Simulation summary

With r2SCAN+rVV10, we obtain for one Bi atom on free-standing graphene with a 555-777 divacancy (relaxed adsorption geometry) a net atomic charge of Bi from Bader analysis of 0.43 e and a minimum Bi–C separation of 2.41 angstrom.

With r2SCAN+rVV10//rev-vdW-DF2, we obtain for the reaction Mo(C2H5)F3* → Mo(C2H5)F2* + F* on Mo(110) (remark: the same calculation in rev-vdW-DF2 missed its lab check; the saddle has no imaginary mode on a rigid slab) an E_a from the adsorbed reactant of 0.52 eV.

With r2SCAN with HSE06 band edges, we obtain for a Ga-on-Mg substitution in magnesium aluminum oxide spinel (each chemical potential set to the energy per atom of the pure element) (remark: not checked against measurements) a defect formation energy E^f for a mid-gap Fermi level of 1.93 eV and a stable charge state q at midgap E_F of 1 e.

Calculations on an In atom (bonded to 4 O; 3.14 Å from the defect) at an O vacancy holding one H (charge +1; as H on metal; the missing O was bonded to 2 In and 2 Ga; nearest metals Ga at 1.8 Å, In at 2.1 Å, Ga at 2.3 Å, In at 2.5 Å and In at 3.6 Å) in amorphous InGaZnO4 cooled from the melt at 270 K/ps with r2SCAN (remark: not checked against measurements; a learned potential made the glass; without the cell's charged background, about 0.2 eV higher per unit of positive charge; with the core hole its sign may differ) yield an initial-state In 1s core-level shift (CLS) from the mean In binding energy in the defect-free film of 0.09 eV and an In 1s binding energy shift without final-state effects, relative to the same atom in the absence of the defect of 0.03 eV.

With r2SCAN ΔSCF on r2SCAN+rVV10 geometries, we obtain for an N atom (in C2H6N; bonded to 2 C, and to Ti of the surface) of the adsorbed product of the step HfCp(NMe2)3 → Hf(C5H5)(NMe2)2* + NMe2* on bare TiN(100) (coverage 0.86 per nm²) (remark: its lab check passed, but had no case like this; the program warned about the relaxation's electronic state; the product may have lower forms) an initial-state N 1s chemical shift referenced to the substrate signal of -0.30 eV.

Calculations on the 180° domain wall on (100) in polar orthorhombic (Pca21) Hf0.75Zr0.25O2 (with the tetragonal pattern kept and the polar layers shifted by half a cell, cations ordered with one Zr in each 12-atom cell) with HSE06 on r2SCAN+rVV10 geometries (remark: not checked against measurements) yield a wall energy of 369.1 mJ/m².

Calculations on a 5-layer stack of WS2 in AbA BcB CaC AcA CaC stacking (site order: bottom to top, uppercase = anion) with LDA (remark: not checked against measurements) yield an electrostatic potential offset of layer 2 relative to layer 1 (averaged over each layer's atoms, layers labelled from the bottom) of -66.8 mV, an electrostatic potential offset of layer 3 relative to layer 2 (averaged over each layer's atoms, layers labelled from the bottom) of -79.3 mV, an electrostatic potential offset of layer 4 relative to layer 3 (averaged over each layer's atoms, layers labelled from the bottom) of -1.3 mV and an electrostatic potential offset of layer 5 relative to layer 4 (averaged over each layer's atoms, layers labelled from the bottom) of -11.8 mV.

With r2SCAN+rVV10, we obtain for the etch step HCl(g) → Cl (on 1 Zr) + H (on 1 O) (HCl splitting its H-Cl bond, starting over Zr and O) on fluorinated monoclinic ZrO2(-111), with 18.0 F per nm² (lateral cell size: 1.33 nm²) (remark: the surface is metastable, as it has a lower form; charges from the smooth valence density) a net Bader charge on the atoms originating from the gas, with the products adsorbed of 0.11 e.

With harmonic transition-state theory on optB88-vdW//rev-vdW-DF2, we obtain for the reaction cyclo[CCH2CCHCHCHCHCH]* → cyclo[CCCH2CCHCHCHCH]* + H* on Si-terminated PtSi(011) (axes b < a < c) (remark: the same calculation in rev-vdW-DF2 missed its lab check on barriers) a log10(k_f/s⁻¹) at 200 °C of 1.0, a log10(k_f/s⁻¹) at 300 °C of 3.1, a log10(k_f/s⁻¹) at 400 °C of 4.6 and a log10 k_b (s⁻¹ per site, unit coverages) at 300 °C of 6.8.

With scalar-relativistic r2SCAN, we obtain for the indium–cesium neutral-atom pair in isolation (lowest electronic state found, interaction energy divided by the bare nuclear Coulomb repulsion) (remark: not checked against measurements) a φ(r = 0.35 Å) of 0.0875, a φ(r = 0.4 Å) of 0.0700, a φ(r = 0.45 Å) of 0.0569, a φ(r = 0.5 Å) of 0.0467, a φ(r = 0.6 Å) of 0.0315 and a φ(r = 0.7 Å) of 0.0217.

Calculations on t-phase Hf0.5Zr0.5O2 (space group P42/nmc) with 6.25 cation% La and 6.25 cation% Ta (unstressed, disorder represented by a single Hf14Zr14La2Ta2O64 quasirandom cell) with r2SCAN (remark: not checked against measurements) yield a shortest lattice parameter of the pseudocubic cell of 5.111 angstrom, an intermediate edge length of the pseudocubic cell of 5.125 angstrom and a longest pseudocubic lattice constant of 5.237 angstrom.

Calculations on randomly placed Ir atoms on Al sites in Al3Ir in P63/mmc (6.2 per 100 lattice sites, or 8% of the Al sites, atoms at rest, averaged over directions) with r2SCAN + Kubo-Greenwood on PBEsol geometries (remark: not checked against measurements; the perfect host distorts too; many defects may have changed form on relaxing) yield a residual resistivity ρ_0 of 182 μΩ·cm and a residual resistivity per unit defect concentration of 29 μΩ cm per % of sites.

Calculations on Cl at the Σ11 (113)[1-10] STGB in fcc Cu (segregant areal density 1.18 nm^-2) with r2SCAN (remark: this method missed its lab check) yield a most negative segregation energy among the sites, from the most stable site in bulk Cu (negative = attractive) of -0.51 eV.

With RPBE//r2SCAN+rVV10, we obtain for the reaction Cl* + H* → HCl(g) (recombinative desorption) at the two atoms of one dimer (Si-Cl and Si-H) on otherwise clean Ge(001)-(2×1) with a Si top layer (2.56 nm² simulation cell) (remark: r2SCAN+rVV10 missed its lab check on barriers; no saddle was found) a forward activation energy of 2.32 eV.

Calculations on outward hopping of atomic S at the Rh(111) facet (S areal density 1.8 nm⁻², from the energetically preferred site 2.15–4.3 Å below the surface to that in the top 2.15 Å) with r2SCAN+rVV10 + harmonic transition-state theory on rescaled rev-vdW-DF2 geometries and vibrations (remark: not checked against measurements; the slab may have a lower magnetic state; rough, as the saddle is mainly a motion of other atoms; the saddle leads to a state with a displaced host atom) yield a log₁₀(k/s⁻¹) at 200 °C of 5.2, a log₁₀(k/s⁻¹) at 300 °C of 6.6 and a log₁₀(k/s⁻¹) at 400 °C of 7.6.

With r2SCAN+rVV10//rev-vdW-DF2, we obtain for an adlayer of Cp on Si-terminated C49-TiSi2(021) (axes a < c < b) (1.36 nm² cell) (remark: not checked against measurements) an average formation energy per adsorbate at a coverage of 0.7 nm⁻², relative to gas-phase CH4 and H2 of 5.96 eV, an average formation energy per adsorbate at a coverage of 1.5 nm⁻², relative to gas-phase CH4 and H2 of 5.98 eV, an average formation energy per adsorbate at a coverage of 2.2 nm⁻², relative to gas-phase CH4 and H2 of 6.06 eV, an average formation energy per adsorbate at a coverage of 2.9 nm⁻², relative to gas-phase CH4 and H2 of 6.10 eV, an average formation energy per adsorbate at a coverage of 4.4 nm⁻², relative to gas-phase CH4 and H2 of 6.36 eV and an average formation energy per adsorbate at a coverage of 5.2 nm⁻², relative to gas-phase CH4 and H2 of 6.60 eV.

Calculations on gaseous Ta(NtBu)(NH2)⁻ (doublet, anion of: amido(tert-butylimido)tantalum) with ωB97X-D3(BJ) yield a ZPVE of 4.053 eV.

With transition-state theory on rev-vdW-DF2//r2SCAN+rVV10, we obtain for the reaction BuNH2 → C4H10N* + H* (by N-H scission, opening one of the surface's Si-O bonds; BuNH2 = butylamine) on methylated amorphous SiO2 with 2.8 Si-CH3/nm² and 1.4 OH/nm² (model of SiOCH) (cell footprint 1.45 nm², gas pressure set to 10 Pa) (remark: this method missed its lab check on sticking probabilities; a lower path may exist; one patch of a glass that a learned potential made; the product can fall back, so it assumes a further step that takes 1 s; the slab may have a lower form; with estimated vibrations) a log10 of net reaction events per site per second at 150 °C, disregarding competing reactions of -9.2, a log10 of net reaction events per site per second at 250 °C, disregarding competing reactions of -10.2, a log10 of net reaction events per site per second at 350 °C, disregarding competing reactions of -10.8 and a log10 of net reaction events per site per second at 450 °C, disregarding competing reactions of -11.3.

With rev-vdW-DF2, we obtain for the reaction MoF6* + SiCl3* → MoF5* + SiCl3F* on Si-terminated Mo3Si(110) (remark: this method puts whole depositions too far uphill) a Δ_rE for separately adsorbed species of -0.42 eV.

With transition-state theory on optB88-vdW//r2SCAN+rVV10, we obtain for the reaction [C4H7O2]* + HfCp(NMe2)3 → NMe2* + [C4H7O2]Hf(C5H5)(NMe2)2* (HfCp(NMe2)3 = (cyclopentadienyl)tris(dimethylamido)hafnium) at a full inhibitor layer of butanoic acid (bound by nPrCOOH → C4H7O2* + ½ H2; 6.3 per nm²), less one molecule per cell, on pristine Ru(0001) (cell footprint 1.57 nm², gas pressure set to 10 Pa) (remark: not checked against measurements; a structure isn't fully relaxed; a surface atom is drawn up, over an unknown barrier; from a constrained structure, not a true saddle; its electronic state is in doubt; with estimated vibrations) a lg(k/s⁻¹) for the reaction starting from the adsorbed state, 250 °C of -54.1.

Calculations on 2H-WSe2 (space group P63/mmc) with Nb replacing 3.12% of the W atoms (5.0×10²⁰ cm⁻³) (non-SOC calculation, bulk layered phase, ordered array of charge-neutral dopants, undoped lattice constants from r2SCAN+rVV10) with LAK on r2SCAN+rVV10 geometries (remark: the same calculation in HSE06 missed its lab check) yield an optical (conductivity) effective mass of holes in the c direction (undoped host, RBA, same carrier density) of 1.08 m_0 and an optical (conductivity) effective mass of holes normal to the c axis (undoped host, RBA, same carrier density) of 0.754 m_0.

With r2SCAN+rVV10, we obtain for the reaction Si3H8(g) + H* → SiH3* + Si2H6(g) (exchange with a surface group; the molecule's Si atom gives one of its own H atoms to the leaving group, and takes the surface's) at a surface Si atom on H-terminated Si(001)-(2×1) under −1.5% biaxial strain (2.29 nm² simulation cell) (remark: not checked against measurements; a higher saddle may lie on the way) an activation energy from the adsorbed state of 1.95 eV, a transition-state energy relative to the separated reactants of 1.54 eV, a reverse barrier height with respect to the products in their adsorbed state of 2.05 eV and an effective energy barrier including the desorption step (largest climb from any state to any later state) of 1.95 eV.

With LAK on r2SCAN geometries, we obtain for an O atom (bonded to 2 In and 2 Ga; 3.65 Å from the defect) at interstitial H (charge +1; as a hydroxyl; nearest metals In at 2.7 Å, In at 2.7 Å, In at 2.7 Å, Ga at 3.0 Å and In at 3.3 Å) in In-Ga-O in the amorphous phase (In:Ga at. ratio 1:1) (remark: such values missed their lab check; a learned potential made the glass) an electric quadrupole coupling constant C_Q of the O-17 nucleus of -2.10 MHz.

Calculations on the gas-phase dissociation HfCp2F2⁺ → HfCp2F + F⁺ with ωB97M-V//ωB97X-D3(BJ) (remark: not checked against measurements) yield an energy change on dissociation at 0 K of 15.32 eV.

Calculations on the reaction [C6H5N]H* + Hf(OiPr)4 → [C6H5N]Hf(OiPr)3* + iPrOH (Hf(OiPr)4 = tetraisopropoxohafnium) at a full inhibitor layer of aniline (bound by aniline → C6H6N* + ½ H2; 2.0 per nm²) on pristine W(110) (cell footprint 1.48 nm², gas pressure set to 10 Pa) with transition-state theory on r2SCAN+rVV10 (remark: not checked against measurements; with estimated vibrations) yield a log10 of net reaction events per site per second at 150 °C, disregarding competing reactions of 4.1, a log10 of net reaction events per site per second at 250 °C, disregarding competing reactions of 4.1 and a log10 of net reaction events per site per second at 350 °C, disregarding competing reactions of 4.0.

With LAK on r2SCAN geometries, we obtain for an O atom (bonded to 2 In, 1 Ga and 1 Zn; 3.23 Å from the defect) at an O vacancy (charge 0; the missing O was bonded to 1 In and 2 Ga; nearest metals Ga at 1.4 Å, In at 1.9 Å, Ga at 2.0 Å, In at 3.5 Å and In at 3.6 Å) in amorphous indium gallium zinc oxide with an atomic ratio of In:Ga:Zn = 4:1:1 (remark: such values missed their lab check; a learned potential made the glass) an electric quadrupole coupling constant C_Q of the O-17 nucleus of -3.39 MHz.

Calculations on the reaction Ir(CH2CHCH)(CO)3* → Ir(CO)3* + CH2CHCH* on Al/Ir-terminated IrAl(110) with rev-vdW-DF2 yield a breaking Ir-C bond distance at the TS of 3.44 angstrom, an absolute value of the transition-state imaginary frequency, frozen slab of 10 cm^-1, a Bader charge on the adsorbate in the transition state (net) of -2.00 e and a zero-point energy correction to the forward activation energy of 0.00 eV.

Calculations on the conversion of [CuF2(H2O)4] to [CuF3(H2O)]⁻ in water by uptake of one F⁻ ion and loss of 3 H2O with ωB97M-V/SMD//B3LYP-D4 with no outer waters (remark: this method missed its lab check; the method's mean absolute error on like measurements is 8.1 log units) yield a log10 of the association constant at 25 °C of 11.0 and a Δ_rG° at 25 °C of -62.9 kJ mol⁻¹.

With ωB97M-V//ωB97X-D3(BJ), we obtain for gaseous Zr(SiCl3)Cl2 (name: dichloro(trichlorosilyl)zirconium) (remark: not checked against measurements) an adiabatic ionization energy (rearranged cation) of 6.96 eV.

Calculations on a Zn atom (neighbours O at 1.87, 1.89 and 1.90 Å; nearest metal Zn at 3.00 Å; 2.59 Å from the defect) at an O vacancy (charge +2; the missing O was bonded to 2 In, 1 Ga and 1 Zn; nearest metals In at 2.4 Å, In at 2.5 Å, Zn at 2.6 Å, Ga at 2.8 Å and Zn at 2.9 Å) in amorphous indium gallium zinc oxide with an atomic ratio of In:Ga:Zn = 2:1:3 with r2SCAN ΔSCF (remark: not checked against measurements; a learned potential made the glass; without the cell's charged background, about 0.2 eV higher per unit of positive charge) yield a Zn 2p core-level binding energy shift relative to the Zn average in the defect-free film of 1.15 eV.

With PBE0-D3(BJ)/SMD//B3LYP-D4, we obtain for B–O bond scission by F⁻(aq) in the B(OH)F–OSi(OH)3 cluster model of borosilicate glass (with 3 extra explicit water molecules and 1 M etchant, via an associative route) (remark: this method missed its lab check; the change with temperature is unreliable; rough, as its top isn't a saddle) a log10 of the Eyring rate constant per bond (s⁻¹) at 80 °C and 1 M etchant of -0.7.

With r2SCAN+rVV10, we obtain for Ga0.75Sc0.25N (wurtzite), In content 12.5% of cation sites (fully relaxed, one Ga30Sc12In6N48 SQS, lowest unconstrained polarization switching pathway found for 48 f.u.) (remark: not checked against measurements) a ferroelectric switching barrier of 92.1 meV per formula unit.